Simulation summary

VMoGe$_{4}$(010) slab (#11), 6.9-Å-thick slab
functional: DFT-PBEsol
computed band gap: 0.0 eV

W2Se3S (Cm)
functional: PET-OMAD-S+D3(BJ) (machine-learned potential)
volume: 18 Å³/atom

HfZrN (Cmmm), (100) surface, 15.0 Å film
functional: DFT-PBEsol
work function: 3.6 eV

indium bismuthide(100) slab (#129), 7.3-Å-thick slab
functional: DFT (LDA)
computed band gap: 0.0 eV

rock-salt niobium monocarbide (#225)
functional: DFT (LDA)
density of states within about 0.4 eV of the Fermi level: 0.387 states/eV per atom

TaNbS4 (Cm), sheet, 1 layer
functional: PBE+D3(BJ)
work function: 6.0 eV

ordered LiZnAs$_{0.75}$P$_{0.25}$ (#215), Si replacing P (Si$_{\mathrm{P}}$), 1/4 substitution
functional: MACE-MPA-0 (machine-learned potential)
substitution energy: 1.5 eV

Ga$_{3}$Al$_{3}$As$_{3}$Sb$_{2}$P (#157)
functional: DFT-r2SCAN
energy of formation: -0.4 eV/atom

ordered Cd$_{0.5}$Zn$_{0.5}$Se (#160), Hg replacing Zn (Hg$_{\mathrm{Zn}}$), 1/7 substitution
functional: DFT (LDA)
lattice constant a: 4.116 Å
lattice constant c: 20.32 Å
mean distance from the doped site to its 4 nearest neighbours: 2.644 Å
change in volume per atom: 1.770 %

GeBi$_{2}$Te$_{4}$ (#166), two-dimensional crystal, number of layers: 2
functional: HSE03
ionization energy: 5.1 eV

zinc-blende InP (F-43m), Sn substituting for In, 1 in 16
functional: SCAN
remark: doubtful: it includes the strain energy of another functional's geometry
substitution energy: 1.6 eV

In5P3As2 (I-4m2), Si substituting for In (site 2 of 3), 10% Si
functional: DFT-PBEsol
computed gap between filled and empty levels: 0.000 eV